According to transition-state theory on r²SCAN+rVV10, a single Cr adatom at a B step (with a triangular microfacet) of Cu(111) (remark: this method missed its lab check on barriers; only a scale, as the barrier is under 3 kT) has a hop frequency per pathway on the terrace at 25 °C of 6.8e+11 s⁻¹, a hop frequency per pathway on the terrace at 100 °C of 8.1e+11 s⁻¹, a hop frequency per pathway on the terrace at 250 °C of 9.7e+11 s⁻¹ and a hop frequency per pathway on the terrace at 400 °C of 1.1e+12 s⁻¹. At the transition-state theory on r²SCAN+rVV10 with PBEsol's prefactor level, a lone W adatom at a square-microfaceted A step on Rh(111) (remark: this method missed its lab check on barriers; the adatom is metastable, as it's lower once it enters or rearranges the surface; the slab's magnetism may be an artefact) shows a hop frequency per pathway on the terrace at 25 °C of 140000 s⁻¹, a hop frequency per pathway on the terrace at 100 °C of 4e+06 s⁻¹, a hop frequency per pathway on the terrace at 250 °C of 1.9e+08 s⁻¹ and a hop frequency per pathway on the terrace at 400 °C of 1.6e+09 s⁻¹.